Calculated properties

According to r2SCAN, a Cl<sub>O</sub> center (6-fold site) in BaSr<sub>2</sub>MgSi<sub>2</sub>O<sub>8</sub> (space group P-3m1) (sublattice concentration 1/24) has a net magnetic moment of the simulation cell (spin only) of 1 μ_B and a maximum local spin moment of 0.085 μ_B.
According to HSE06, MoPt<sub>2</sub> (space group Immm) has a density of states N(E) averaged over approximately E<sub>F</sub> ± 0.2 eV of 0.503 states/eV per atom and an average Fermi velocity of 6.354 10⁵ m/s.